Calculated properties

Sr4Ta6O19 (space group I23), gap: HSE06, wavelength: 589, thickness: 500; r2SCAN with independent particles and HSE06's gap, where absorption reaches 1 per μm (remark: 0.74 eV above the gap); threshold energy hν for an absorption coefficient of 1 per micron 4.54 eV
Al2SbP (space group I-42d), gap: own, wavelength: 589, thickness: 500; r2SCAN with independent particles and r2SCANh's gap, where absorption reaches 1 per μm (remark: 1.03 eV above the gap); threshold energy hν for an absorption coefficient of 1 per micron 2.97 eV
ZrGe2O6 (space group Pbcn); r2SCAN with independent particles and HSE06's gap, where absorption reaches 1 per μm; threshold energy hν for an absorption coefficient of 1 per micron 5.17 eV
Ca2V3O8 (space group C2/m), gap: HSE06, wavelength: 589, thickness: 50; r2SCAN+U with independent particles and HSE06's gap, where absorption reaches 1 per μm (remark: by direct transitions alone, 0.32 eV above the indirect gap); threshold energy hν for an absorption coefficient of 1 per micron 2.78 eV
InAlN2 (space group Pmc21); r2SCAN+rVV10 with independent particles and HSE06's gap, where absorption reaches 1 per μm; threshold energy hν for an absorption coefficient of 1 per micron 2.61 eV
CuZnW2O8 (space group P1), gap: HSE06, wavelength: 589, thickness: 100; r2SCAN+U with independent particles and HSE06's gap, where absorption reaches 1 per μm (remark: by direct transitions alone, 0.12 eV above the indirect gap); threshold energy hν for an absorption coefficient of 1 per micron 3.71 eV
Zn2Fe7O12 (space group I41/amd); r2SCAN+U with independent particles and r2SCAN+U's gap, where absorption reaches 1 per μm (remark: by direct transitions alone, 2.01 eV above the indirect gap); threshold energy hν for an absorption coefficient of 1 per micron 2.26 eV
hexagonal YGaO3 (space group P63cm); r2SCAN with independent particles and HSE06's gap, where absorption reaches 1 per μm; threshold energy hν for an absorption coefficient of 1 per micron 5.00 eV
CaTi(BO3)2 (space group R-3); r2SCAN with independent particles and HSE06's gap, where absorption reaches 1 per μm; threshold energy hν for an absorption coefficient of 1 per micron 4.91 eV
HfTi3O8 (space group P2/c); r2SCAN with independent particles and HSE06's gap, where absorption reaches 1 per μm (remark: by direct transitions alone, 0.14 eV above the indirect gap); threshold energy hν for an absorption coefficient of 1 per micron 4.62 eV
calcite-type iron(III) borate, gap: own, wavelength: 1150, thickness: 200; r2SCAN+U with independent particles and r2SCAN+U's gap, where absorption reaches 1 per μm; threshold energy hν for an absorption coefficient of 1 per micron 2.71 eV
SBTi (space group Cmc21); r2SCAN with independent particles and HSE06's gap, where absorption reaches 1 per μm (remark: by direct transitions alone, 0.21 eV above the indirect gap); threshold energy hν for an absorption coefficient of 1 per micron 4.35 eV